Computed values

With HSE, we obtain for Zr8Rh (I4/mmm) a computed bandgap energy of 0.0 eV.

With r2SCAN+D3(BJ), we obtain for CH3N3O2S (P-1) (+1% uniaxial strain along [001]) a computed bandgap energy of 4.5 eV.

With HISS, we obtain for tetragonal Cd5 Sc4 Ti1 (P4/mmm) (-1% biaxial strain in the (110) plane) a computed bandgap energy of 0.0 eV.

With MS0, we obtain for monoclinic B2 Pb1 Sn1 Ti4 (P2/m) (on the lattice of Ti4C2SnPb) a computed bandgap energy of 0.0 eV.

Calculations on monoclinic C<sub>3</sub>H<sub>6</sub>O (P2<sub>1</sub>/c) (at 3 GPa) with HSE06+D3(BJ) yield a computed bandgap energy of 5.2 eV.

With DD-RSH-CAM, we obtain for trigonal Br1 Rh1 Te1 (P3m1) a computed bandgap energy of 1.4 eV.

With MS2, we obtain for tetragonal Ca2 O4 V1 (I-42d) (spins ferromagnetic) a computed bandgap energy of 0.6 eV.

With r2SCANh, we obtain for hcp Ar (P63/mmc) a computed bandgap energy of 10.3 eV. In experiments on Ar (fcc, Fm-3m), the band gap is 14.19 eV.

With DD-RSH-CAM, we obtain for triclinic C<sub>4</sub>H<sub>6</sub>N<sub>4</sub>O<sub>3</sub>Se<sub>2</sub> (P-1) (at 2 GPa) a computed bandgap energy of 5.7 eV.

With HSE06@PBE, we obtain for monoclinic HfO<sub>2</sub> (P2<sub>1</sub>/c) (-0.75% biaxial strain in the (001) plane) a computed bandgap energy of 5.9 eV. In the lab, unstrained HfO2 (monoclinic, P21/c) shows a band gap of 5.7 eV.

Calculations on rhombohedral Br5 Cu1 K4 (R3m) with GGA-PBEsol yield a computed bandgap energy of 1.1 eV.

Calculations on BaNiPb2 (Cmcm) (+0.5% uniaxial strain along [100]) with HSE yield a computed bandgap energy of 0.0 eV.